Computed values

| crystal | symmetry | system | theory | result |
|---|---|---|---|---|
| In4GaAl2As7 | No. 160 | - | r2SCAN | lattice parameter along the a axis 4.185 Å; cell length c 72.06 Å |
| A15 Mo3Si | - | In_Si defect, 1 in 8 | r2SCAN | lattice parameter along the a axis 4.911 Å; average nearest-neighbor distance at the 12-coordinate dopant site 2.813 Å; relative change in mean atomic volume 1.640 % |
| Ta3Mo2 | No. 166 | vanadium-for-tantalum substitution (next to 7 Mo and 7 Ta), 1 in 21 | r2SCAN | lattice parameter along the a axis 4.518 Å; cell length c 14.26 Å; average nearest-neighbor distance at the 14-coordinate dopant site 2.963 Å; relative change in mean atomic volume -0.709 % |
| thortveitite-type Sc2Ge2O7 | - | Ag_Sc defect, 12.5% Ag | HSE06 | lattice parameter along the a axis 6.440 Å; cell parameter along the b axis 8.790 Å; cell length c 4.931 Å; average nearest-neighbor distance at the 6-coordinate dopant site 2.174 Å; relative change in mean atomic volume -0.128 % |